Simulation summary

Formula  Symmetry  Method  Remark  Energy of mixing from CoAg and CoPd in the R-3m structure [meV/atom]
Co4Ag3Pd  R-3m  MACE-MPA-0 (machine-learned potential)  doubtful: the cell and its end members may not have kept one structure  11.11